Computed values

[rev-vdW-DF2] Ni/Si-terminated NiSi(111) with one Si atom in the outermost plane replaced by Zr, indices refer to a cell with b < a < c: Δz of Zr from the topmost clean-surface atoms (positive outward) = 0.26 Å, Δr(Zr) relative to the lattice site = 0.46 Å, Zr–Ni NN distance = 2.50 Å, Zr–Si NN distance = 2.81 Å, Zr Bader charge = 1.37 e, maximum host-atom displacement Δr_max = 0.38 Å